Crystal & Space group & System & Functional & Remark & Result \\
\hline
IGZO (ZnInGaO₄) & R3m & Pt substituting for Ga, modeled as ordered, uncharged defects at 1E20/cm³, 1 unpaired e⁻ each & r2SCAN + T-matrix and Boltzmann transport & this method missed its lab check; leaves out scattering by the defect's spin or reorientation; the real, disordered material conducts heat much less well & phonon thermal conductivity normal to the c-axis at room temperature 17.2 W/m·K; κph(300 K) along c 12.7 W/m·K \\
monoclinic gallium sesquioxide & - & interstitial P atom, q = +5, defect density 1×10²⁰ cm⁻³, without phonon-carrier scattering, orientational average & PBEsol (partly with r2SCAN force constants) + T-matrix and Boltzmann transport & the same calculation in r2SCAN missed its lab check on dopants that give free carriers; the defect's scattering is probably a little low; rough, as a distortion around the defect is nearly unstable & κ_lat at room temperature with defect-induced IFC changes alone (defect mass set to zero) 7.95 W/m·K \\
4H-SiC & P63mc & Ti on C's site, 4H polytype, hexagonal (h) C site, charge +1, 1 unpaired electron, Ti relaxed off the site, like an interstitial beside a vacancy, no free-carrier scattering, averaged over directions & r2SCAN + T-matrix and Boltzmann transport & this method missed its lab check on dopants that give free carriers; the defect's scattering is probably a little low; leaves out scattering by the defect's spin or reorientation & κph (T = 300 K, n_def = 1 × 10¹⁷ cm⁻³) 427 W/m·K; lattice thermal conductivity at room temperature for a defect concentration of 1 × 10¹⁸ cm⁻³ 410 W/m·K; 300 K lattice thermal conductivity at a defect density of 1E19 cm-3 316 W/m·K; 300 K lattice thermal conductivity at a defect density of 1E20 cm-3 160 W/m·K \\
bixbyite In2O3 & Ia-3 & Gd on In's site, C2-symmetric In site, neutral, 1e20 defects/cm³ & PBEsol (partly with r2SCAN force constants) + T-matrix and Boltzmann transport & the same calculation in r2SCAN missed its lab check & phonon thermal conductivity kph at room temperature for a Casimir length of 20 nm 3.48 W/m·K; phonon thermal conductivity kph at room temperature for a Casimir length of 100 nm 5.76 W/m·K; phonon thermal conductivity kph at room temperature for a Casimir length of 1000 nm 9.66 W/m·K \\